Compound  Case  Theory  Remark  Result
amorphous indium-zinc oxide (1:3 In:Zn)  O atom (bonded to 1 In and 3 Zn; 2.77 Å from the defect) at an O vacancy holding two H (charge +2; as one H on metal and a hydroxyl; the missing O was bonded to 4 Zn; nearest metals Zn at 1.9 Å, Zn at 1.9 Å, Zn at 2.1 Å, Zn at 3.2 Å and Zn at 3.4 Å)  r²SCAN  not checked against measurements; a learned potential made the glass; without the cell's charged background, about 0.2 eV higher per unit of positive charge; with the core hole its sign may differ  O 1s BE shift (initial state only) vs. mean O BE of the defect-free film 0.26 eV; change in the atom's initial-state O 1s binding energy on introducing the defect 0.26 eV
amorphous oxide with a metal composition of In:Ga:Zn = 1:4:1  Ga atom (bonded to 4 O; 2.48 Å from the defect) at interstitial H (charge -1; as a hydroxyl; nearest metals Ga at 2.3 Å, Ga at 2.5 Å, Ga at 2.5 Å, Ga at 2.9 Å and In at 3.3 Å)  r²SCAN  such values missed their lab check; a learned potential made the glass; metals trap two of the electrons, and in HSE06 such forms are almost never as stable as charge +1; includes a lasting rearrangement of the glass  ⁷¹Ga quadrupole coupling C_Q (eQV_zz/h) -11.4 MHz; asymmetry η_Q of the quadrupole coupling tensor 0.52